First-principles data

alpha-Dy | revTPSS (remark: 4f moments left out) | spin contribution to the Dy magnetic moment 0.00 μ_B; vs observed: ordered moment 9.5 μB (for Dy, same in ferromagnetic and helical states, neutron diffraction)